Q: What does PET-MAD-S 1.6 (machine-learned potential) give for the (10-10) surface of Hf2GaN (space group P63/mmc) (11.0 Å film)?
A: The γ_surf is 2.57 J/m2.

Q: What does DFT-LDA give for the (001) surface of Zr3CoGe2 (space group Pnma) (10.4 Å film) (remark: doubtful: it includes the strain energy of another functional's geometry)?
A: The γ_surf is 1.94 J/m2.